DFT results

Formula & Symmetry & System & Functional & Remark & Result & measured \\
\hline
Sr4ScNbO8 & C2/m & under uniaxial strain of +0.5% in the [010] direction & LDA & - & theoretical lowest direct band-gap energy E_dir 2.245 eV & - \\
AlBAs2 & Cm & +1.5% (001) biaxial strain & PET-MAD-S 1.6 (machine-learned potential) & - & volume per atom 19.7 Å³/atom & - \\
CrVTe4 & Imma & at 2 GPa & AM05 & - & magnetization M 0.62 Bohr magnetons per atom & - \\
Sc2CH2 & I-4m2 & - & PET-OMAD-S (machine-learned potential) & doubtful: the cell is unstable against strain in DFT & elastic stiffness constant C11 88.22 GPa; elastic stiffness constant C12 37.56 GPa; elastic stiffness constant C13 43.94 GPa; elastic stiffness constant C33 101.0 GPa; elastic stiffness constant C44 -19.46 GPa & - \\
Rh2S3 (dirhodium trisulfide) & R-3c & - & PW91 & - & theoretical lowest direct band-gap energy E_dir 0.649 eV & Rh2S3 (orthorhombic, Pbcn): band gap = 0.8 eV (thermal gap) \\
Al3As2Sb & Imm2 & - & B3LYP & - & theoretical lowest direct band-gap energy E_dir 2.552 eV & - \\
Cs2NaInI6 & P4/mmm & at a pressure of 1.5 GPa & PBEsol & - & theoretical energy band gap 0.00 eV & - \\
wurtzite Si0.5Ge0.5 & P63mc & - & GW (G0W0 from PBE) & - & theoretical energy band gap 0.85 eV & Si0.5Ge0.5 (alloy, amorphous): optical gap = 1.43 eV (film, hydrogenated a-Si,Ge:H, about 50 at.% Ge, magnetron sputtered, Tauc plot) \\
ordered Hg0.5Zn0.5S0.5Te0.5 & R3m & - & LDA & - & lattice constant a 4.192 Å; c-axis length 20.34 Å; crystal density 6.848 g/cc; mean NN distance 2.426 Å & - \\
Hf4CN3 & Cmmm & under uniaxial strain of +1.5% in the [010] direction & PBEsol & - & volume per atom 11.7 Å³/atom & - \\
zinc metasilicate ilmenite & - & - & HSE06@PBE & - & theoretical lowest direct band-gap energy E_dir 6.063 eV & - \\
L12 Pt3Mn & - & - & PBE & - & theoretical energy band gap 0.00 eV & - \\
Ta2Se5 & Cmmm & - & r²SCAN & - & ΔE_f -0.48 eV/atom & - \\
Ga2NP & P3m1 & - & PET-OMat-S (machine-learned potential) & - & softest optical mode frequency at q = 0 (negative if unstable) 90.90 cm-1 & - \\
V5CN4 & I4/m & - & GFN1-xTB (tight binding) & - & softest optical mode frequency at q = 0 (negative if unstable) 101.7 cm-1 & - \\
CoWSi2 & P4/mmm & - & PET-OMat-S (machine-learned potential) & - & G_VRH 74.93 GPa; Young's modulus E in the Hill approximation 200.4 GPa; ν (Hill average) 0.337; polycrystalline longitudinal elastic wave velocity v_l 5.599 km s⁻¹; v_t (polycrystal) 2.775 km s⁻¹; Debye temperature (elastic) 396.9 K & - \\
Heusler TiCo2Sn & Fm-3m & - & PBE & doubtful & DOS near E_F (about ±0.2 eV) 0.299 states/eV per atom; spin polarization near the Fermi level 78.24 % & - \\
Bi2RuFeO6 & R3 & +0.8% uniaxial strain along [0001] & CHGNet 0.3.0 (machine-learned potential) & - & volume per atom 13.1 Å³/atom & - \\
Hf2Ti2AlN3 & P-3m1 & -0.75% (0001) biaxial strain & PBEsol & - & theoretical energy band gap 0.00 eV & - \\
ordered Sn0.25Ge0.25Si0.5O2 & P1 & under uniaxial strain of +1.5% in the [001] direction & r²SCAN & - & electron effective mass m* 0.70 m_e & - \\
Hf3CN & R-3 & - & WC & - & DOS near E_F (about ±0.2 eV) 0.652 states/eV per atom & - \\
CuMn2BiSe4 & Cm & under uniaxial strain of +1% in the [010] direction & PBEsol & - & reciprocal of the direction-averaged inverse hole effective mass 1.226 m_e; highest spin moment of any atom 3.881 μ_B; E(ε) − E(0) 0.301 meV per atom; uniaxial stress (+ tensile, − compressive) 0.429 GPa & - \\
ordered Ge1.5Si1.5N4 & R3 & under uniaxial strain of -1.5% in the [0001] direction & PBEsol & - & strain averaged over the two transverse directions 0.307 % & - \\
Ba2Bi & I4/mmm & +2% biaxial strain in the (001) plane & PBE & - & lattice strain perpendicular to the (001) planes -0.878 % & - \\
CoPtNi2Si4 & Pm & - & PBE & - & volume per atom 12.9 Å³/atom & - \\
BaFe2SnO6 & P4/mmm & - & PBEsol & - & volume per atom 11.2 Å³/atom & - \\
Ag2CuAl & Cm & Cm chemical order, 50% hetero-pairs & PBEsol+D3 & doubtful: it includes the strain energy of another functional's geometry & configurational energy relative to the ordered Cm structure containing 100% unlike pairs 10.73 meV per atom & - \\
ordered Na0.75Li0.25Br & P-43m & - & PET-OMAD-S (machine-learned potential) & - & ΔE_f -1.58 eV/atom & - \\
GaN (gallium mononitride) & P63/mmc & - & PBE0@PBE & - & theoretical energy band gap 2.92 eV & GaN (P63mc): band gap = 3.39 eV (300 K) \\
SnCdSSe & - & two-dimensional crystal, same cell size and shape as SnGeSSe & LDA & - & DOS near E_F (about ±0.2 eV) 0.131 states/eV per atom & - \\
In2Al4NAs5 & P3m1 & - & PET-MAD-S 1.6 (machine-learned potential) & - & ΔE_f -0.46 eV/atom & - \\
MgO & Fm-3m & - & GW (G0W0 from PBE) & - & theoretical lowest direct band-gap energy E_dir 6.903 eV & band gap = 7.8 eV (magnesia) \\